Computed values

Within LDA, AlB2-type vanadium diboride (P6/mmm) is found to have a ρλ perpendicular to the c-axis of 7.474 10⁻¹⁶ Ω m² and a ρλ along the c-axis of 6.192 10⁻¹⁶ Ω m².
2H-metallic silver (-0.5% biaxial strain in the (0001) plane) was studied in r²SCAN, where its ρλ perpendicular to the c-axis equals 8.245 10⁻¹⁶ Ω m², its ρλ along the c-axis equals 8.866 10⁻¹⁶ Ω m² and its avg. in-plane stress (+ = tension) equals -0.875 GPa.
yttrium diboride (YB2) (P6/mmm) (on the lattice of LuB2) was studied in PBEsol, where its ρλ perpendicular to the c-axis equals 9.805 10⁻¹⁶ Ω m² and its ρλ along the c-axis equals 14.23 10⁻¹⁶ Ω m².
ZrC2 (P6/mmm) (on the lattice of ZrB2) was studied in PBEsol, where its ρλ perpendicular to the c-axis equals 6.546 10⁻¹⁶ Ω m² and its ρλ along the c-axis equals 8.552 10⁻¹⁶ Ω m².
Within PBEsol, Hf2TiCN2 (P-3m1) is found to have a ρλ perpendicular to the c-axis of 8.831 10⁻¹⁶ Ω m², a ρλ along the c-axis of 11.21 10⁻¹⁶ Ω m², a VRH Poisson's ratio of 0.219, a polycrystalline longitudinal sound velocity of 6.812 km/s, a transverse sound velocity v_t of the polycrystalline aggregate of 4.085 km/s and a θ_D from elastic constants of 604.7 K.
Within r²SCAN, L10 titanium monoaluminide (-3% biaxial strain in the (001) plane) is found to have a ρλ perpendicular to the c-axis of 7.886 10⁻¹⁶ Ω m², a ρλ along the c-axis of 10.28 10⁻¹⁶ Ω m² and an avg. in-plane stress (+ = tension) of -5.946 GPa.
Within r²SCAN, TiNb2N3 (P-6m2) is found to have a ρλ perpendicular to the c-axis of 14.96 10⁻¹⁶ Ω m², a ρλ along the c-axis of 113.1 10⁻¹⁶ Ω m², a VRH Poisson's ratio of 0.237, a polycrystalline longitudinal sound velocity of 8.865 km/s, a transverse sound velocity v_t of the polycrystalline aggregate of 5.205 km/s and a θ_D from elastic constants of 785.0 K.
TaC2 (P6/mmm) was studied in revPBE, where its ρλ perpendicular to the c-axis equals 4.728 10⁻¹⁶ Ω m² and its ρλ along the c-axis equals 4.255 10⁻¹⁶ Ω m².
D022 TaGa3 (+2.4% biaxial strain in the (001) plane) was studied in PBEsol, where its ρλ perpendicular to the c-axis equals 32.88 10⁻¹⁶ Ω m², its ρλ along the c-axis equals 32.37 10⁻¹⁶ Ω m², its strain energy E_s equals 16.93 meV atom⁻¹ and its avg. in-plane stress (+ = tension) equals 6.803 GPa.
hcp elemental magnesium (+1.5% biaxial strain in the (0001) plane) was studied in PBE, where its ρλ perpendicular to the c-axis equals 9.884 10⁻¹⁶ Ω m², its ρλ along the c-axis equals 9.100 10⁻¹⁶ Ω m² and its avg. in-plane stress (+ = tension) equals 1.192 GPa.
Within PBEsol, hexagonal nickel monoantimonide (+3% uniaxial strain along [0001], other dimensions held) is found to have a ρλ perpendicular to the c-axis of 9.445 10⁻¹⁶ Ω m², a ρλ along the c-axis of 10.16 10⁻¹⁶ Ω m², a strain energy E_s of 8.784 meV atom⁻¹ and an applied uniaxial stress (σ > 0 for tension) of 5.519 GPa.
Within r²SCAN, gamma-molybdenum monocarbide (P-6m2) (at 15 GPa) is found to have a ρλ perpendicular to the c-axis of 15.54 10⁻¹⁶ Ω m² and a ρλ along the c-axis of 19.34 10⁻¹⁶ Ω m².